First-principles data

GdC$_2$ (space group No. 15) / DFT (PBEsol) / theoretical band gap 0.00 eV
C$_6$H$_{12}$ (space group No. 14), 1 GPa / DD-RSH-CAM / theoretical band gap 10.63 eV
ScV2 (space group P6/mmm), +3% biaxial strain in the (0001) plane, other dimensions held / HSE06 hybrid DFT / theoretical band gap 0.00 eV
Ce$_2$CuRh$_5$B$_2$ (space group No. 139) / DFT (PBEsol) / theoretical band gap 0.00 eV
NiTi (space group P-3), -0.5% uniaxial strain along [0001] / HSE06 hybrid DFT / theoretical band gap 0.00 eV; vs experiment: unstrained NiTi (phase not stated): band gap = 0 eV (metallic, no gap)
C$_7$H$_3$F$_2$N (space group No. 11) / HSE06+D3 / theoretical band gap 4.50 eV
CsLaCdTe3 (space group Cmcm) / HSE06 hybrid DFT / theoretical band gap 2.48 eV
low-temperature monoclinic BaBiO$_3$ (space group No. 14) / HSE06 hybrid DFT / theoretical band gap 0.68 eV
D022 VPt$_3$ (space group No. 139), under biaxial strain of +2.4% in the (001) plane / DFT (PBEsol) / theoretical band gap 0.00 eV
As10Te3 (space group R-3m), at 6 GPa / r2SCAN+D4 / theoretical band gap 0.00 eV
SrPtNi$_4$ (space group No. 187) / PBEsol+SOC / theoretical band gap 0.00 eV
Al$_4$PAsBiSb (space group No. 6) / HSE06 hybrid DFT / theoretical band gap 0.72 eV
cubic perovskite KMgCl$_3$ / PBEsol+SOC / theoretical band gap 4.26 eV
ordered NiSe$_{1.5}$S$_{0.5}$ (space group No. 12), under biaxial strain of -0.75% in the (010) plane / r2SCAN+D3(BJ) / theoretical band gap 0.00 eV
KC2N2I (space group C2/m) / HSE06 hybrid DFT / theoretical band gap 5.86 eV
CaLiAs (space group No. 187) / HSE06 hybrid DFT / theoretical band gap 0.85 eV